DFT results

Within DFT-LDA, hexagonal NbSe$_2$ (P6$_3$/mmc) is found to have an average DOS within approximately ±0.2 eV of the Fermi level of 0.927 states/eV per atom.
Within r2SCAN meta-GGA, tetragonal LuPrSn$_6$ (P4/mmm) (+1.6% equibiaxial strain in (001)) is found to have an average DOS within approximately ±0.2 eV of the Fermi level of 0.716 states/eV per atom, a spin polarization P close to the Fermi level of 37.62 % and a maximum local spin moment of 2.194 μ_B.
Within DFT (PBE), IrAg (P-6m2) is found to have an average DOS within approximately ±0.2 eV of the Fermi level of 1.236 states/eV per atom.
Within DFT (PBE), trigonal Zr$_2$NbCN$_2$ (P$\bar{3}$m1) (keeping the Zr$_2$VCN$_2$ lattice) is found to have an average DOS within approximately ±0.2 eV of the Fermi level of 0.308 states/eV per atom, a Drude ħω_p (rms average over x, y and z) of 5.949 eV, a Drude plasma frequency for light polarized in the basal plane of 5.907 eV, an intraband plasma energy for polarisation parallel to the c axis of 6.031 eV, a (ρλ)_avg over directions of 10.51 10⁻¹⁶ Ω m² and a ρλ perpendicular to the c-axis of 10.13 10⁻¹⁶ Ω m².
Within DFT (PBEsol), trigonal TiSi$_2$NbC$_4$ (P3m1) (-1.6% equibiaxial strain in (0001)) is found to have an average DOS within approximately ±0.2 eV of the Fermi level of 0.318 states/eV per atom, a total energy per atom referenced to zero strain of 8.271 meV/atom and an average of the two in-plane principal stresses (tension taken as positive) of -7.005 GPa.
Ta2Nb3N5 (P-6m2) was studied in DFT (PBE) (remark: doubtful), where its average DOS within approximately ±0.2 eV of the Fermi level equals 0.077 states/eV per atom.
Within DFT (PBEsol), Bi2RuFeO6 (R3) (+1% biaxial strain in the (0001) plane) is found to have an average DOS within approximately ±0.2 eV of the Fermi level of 0.667 states/eV per atom, a spin polarization P close to the Fermi level of 20.16 %, a maximum local spin moment of 3.605 μ_B, a total energy per atom referenced to zero strain of 1.710 meV/atom and an average of the two in-plane principal stresses (tension taken as positive) of 2.441 GPa.
WNbC (R3m) was studied in WC, where its average DOS within approximately ±0.2 eV of the Fermi level equals 0.591 states/eV per atom and its average Fermi velocity equals 5.058 10⁵ m/s.